First-principles data

When gaseous HfOI (name: iodooxohafnium) is calculated with ωB97M-V without VV10//ωB97X-D3(BJ) (remark: not checked against measurements), the mean static electronic polarizability is 15.6 Å³.
We ran HSE06 on a substitutional Cr impurity in c-Si (most stable geometry for each charge state) and found that its isotropic principal value of the elastic dipole (positive if it expands the crystal) (charge 0) is 3.1 eV.